WH2⁺ (rearranged) + Cl + 2e⁻ channel in the electron ionization of gas-phase WH2Cl | B2GP-PLYP-D3(BJ)//ωB97X-D3(BJ) (remark: not checked against measurements) | thermochemical reaction threshold ΔE(0 K): 12.79 eV
ionizing electron–Co(SiCl3)(CO)4 collision in the gas phase that yields the Co(CO)4 cation, a neutral SiCl3 fragment and 2 free electrons | PBE0-D3(BJ)//ωB97X-D3(BJ) (remark: not checked against measurements; the double hybrid and the other functionals disagree; a ground state's spin is unsure) | thermochemical reaction threshold ΔE(0 K): 9.86 eV